Simulation summary

Q: What does DFT (r2SCAN) give for Sc_Ca in tetragonal CaFeGe2Ir (I-4m2) (1/5 substitution)?
A: The substitution energy is 0.28 eV.

Task: estimate the hybrid DFT (HSE06) result for Pt substituting for As in Cu3AsS4 (Pmn21) (1 in 4).
Answer: substitution energy 1.58 eV

Task: estimate the PET-OMat-S (machine-learned potential) result for Hf_Y (next to 5 P and 1 Se) in tetragonal P3SeY4 (I4/mmm) (1/16 substitution).
Answer: substitution energy 1.26 eV

Q: What does r2SCAN+D3(BJ) give for In_Al (site 4 of 5) in rhombohedral ordered Ga0.375Al0.625P0.25As0.75 (R3m) (1/15 substitution)?
A: The substitution energy is 0.64 eV.

Task: estimate the PET-OMat-S (machine-learned potential) result for Ru_Pd in kotulskite (palladium monotelluride) (1/16 substitution).
Answer: substitution energy 0.80 eV

Q: What does PET-OMAD-S (machine-learned potential) give for As_S (site 3 of 3) in orthorhombic ordered PbS0.75Se0.25 (Cmmm) (1/12 substitution)?
A: The substitution energy is 1.35 eV.

Task: estimate the PET-OMat-S (machine-learned potential) result for Cd_Pt in L12 Pt3Sn (Pm-3m) (1/24 substitution).
Answer: substitution energy 0.59 eV

Q: What does DFT (r2SCAN) give for Bi_As (site 1 of 2) in orthorhombic As4La5S (Fmmm) (1/12 substitution)?
A: The substitution energy is 1.64 eV.

Q: What does DFT (r2SCAN) give for Sc_Hf in rhombohedral FeHf2V3 (R-3m) (1/8 substitution)?
A: The substitution energy is 0.82 eV.

Q: What does DFT (r2SCAN) give for Li_Si in tetragonal Ta2Si (ditantalum silicide) (I4/mcm) (1/8 substitution)?
A: The substitution energy is 2.70 eV.

Q: What does hybrid DFT (HSE06) give for La_Ba in tetragonal AuBa2Sb (P4/mmm) (1/16 substitution)?
A: The substitution energy is -0.25 eV.

Task: estimate the PET-OMat-S (machine-learned potential) result for Au substituting for Cu (4-fold site) in MgCu5O8 (I-4m2) (1 in 10) (remark: not the ground state).
Answer: substitution energy 2.06 eV